Simulation summary

C3 N1 Nb6 (space group R3), Vac_C (q = 0) defect (site 2 of 3), 40 atoms/cell by r2SCAN+D3(BJ) => N(E) within ~0.4 eV of E_F 0.402 states/eV per atom
B2 PdAl (space group Pm3̄m), Co_Al defect, on 1 of 16 sublattice sites by DFT-PBEsol => N(E) within ~0.4 eV of E_F 0.428 states/eV per atom, spin polarization P close to the Fermi level -22.48 %, largest atomic spin magnetic moment 1.325 Bohr magnetons
Rb2AgBr3Cl (space group Amm2) by rev-vdW-DF2 => N(E) within ~0.4 eV of E_F 0.337 states/eV per atom
Pd6Sn2P (space group P31m), neutral C interstitial, 27-atom cell by DFT-PBEsol => N(E) within ~0.4 eV of E_F 0.343 states/eV per atom
Cu2 Sb2 Sn1 Sr1 (space group P3̄m1), P_Sb defect, on 1 of 8 sublattice sites by DFT (r2SCAN) => N(E) within ~0.4 eV of E_F 0.190 states/eV per atom
Au4GeSb3 (space group Pm-3m) by DFT (r2SCAN) => N(E) within ~0.4 eV of E_F 0.425 states/eV per atom
Al1 Cd3 Pt4 (space group Fmmm) by vdW-DF3-opt1 => N(E) within ~0.4 eV of E_F 0.262 states/eV per atom
Pt4S3Se4Te (space group Cm) by rVV10 (remark: doubtful: it relaxed to a cell whose proportions differ from the given one's by over 8%) => N(E) within ~0.4 eV of E_F 0.263 states/eV per atom
Nb2 Pd1 Se6 (space group C2/m), As_Se defect (site 2 of 3), on 1 of 30 sublattice sites by HSE06+D3(BJ) => N(E) within ~0.4 eV of E_F 0.150 states/eV per atom
Al1 As1 Ga4 Sb4 (space group R3m), Pb_Al defect, on 1 of 4 sublattice sites by hybrid DFT (HSE06) => N(E) within ~0.4 eV of E_F 0.085 states/eV per atom
C2 In1 Sn1 Ti4 (space group P6̄m2), Mg_In defect, on 1 of 4 sublattice sites by mTASK => N(E) within ~0.4 eV of E_F 0.358 states/eV per atom
TaMoIr2Co4 (space group Amm2), neutral Ir vacancy, 32-atom cell by DFT (r2SCAN) => N(E) within ~0.4 eV of E_F 0.701 states/eV per atom, spin polarization P close to the Fermi level -25.24 %, total magnetization of the cell 13.25 Bohr magnetons, largest atomic spin magnetic moment 1.310 Bohr magnetons
Cu5 O8 Zn1 (space group F4̄3m) by AM05 => N(E) within ~0.4 eV of E_F 1.011 states/eV per atom, largest atomic spin magnetic moment 0.002 Bohr magnetons
PdAuO2 (space group P63/mmc), neutral Pd-on-Au antisite, 32-atom cell by rVV10 => N(E) within ~0.4 eV of E_F 0.590 states/eV per atom
Cu1 In5 Ni6 (space group P6̄m2), Ga_In defect (site 2 of 4), on 1 of 15 sublattice sites by hybrid DFT (HSE06) => N(E) within ~0.4 eV of E_F 0.309 states/eV per atom
Ge2 Pd1 Y3 Zn3 (space group P31m), Zn_Ge (q = 0) defect, 54 atoms/cell by DFT-PBEsol => N(E) within ~0.4 eV of E_F 0.448 states/eV per atom